Calculated properties

With r2SCAN, we obtain for Ba4Zn2Sb3P (Cm) a ΔH_f of -1.1 eV per atom.
Calculations on LaCo2SnSi (I4mm) with LDA (remark: doubtful: it includes the strain energy of another functional's geometry) yield a ΔH_f of -0.6 eV per atom.
Calculations on InGa5PAs5 (Pmm2) with PBEsol yield a ΔH_f of -0.3 eV per atom.
Calculations on Ag2CuIn (F-43m) with PET-MAD-S 1.6 (machine-learned potential) yield a ΔH_f of 0.0 eV per atom.
With optPBE-vdW, we obtain for Sn8Si7C (R3m) (remark: doubtful: it includes the strain energy of another functional's geometry) a ΔH_f of 0.3 eV per atom.
Measurements on NaNO2 (Imm2) find a formation enthalpy of -358.65 kJ/mol (298 K). Calculations on ferroelectric NaNO2 with LDA yield a ΔH_f of -1.2 eV per atom.
With HSE06, we obtain for Pt2Mo-type MoNi2 (remark: doubtful: it includes the strain energy of another functional's geometry) a ΔH_f of 0.1 eV per atom.
Calculations on TaTi4CN4 (P3m1) with PBEsol yield a ΔH_f of -1.3 eV per atom.
Calculations on K2TaSBr5 (I4mm) with PET-OMat-S+D3(BJ) (machine-learned potential) yield a ΔH_f of -1.5 eV per atom.
With PBEsol, we obtain for HfTaPd10 (C2/m) a ΔH_f of -0.5 eV per atom.
Calculations on CeCuGe (P63/mmc) with r2SCAN yield a ΔH_f of -0.7 eV per atom.
With LDA, we obtain for ordered CuBr0.5I0.5 (P42cm) a ΔH_f of -0.3 eV per atom.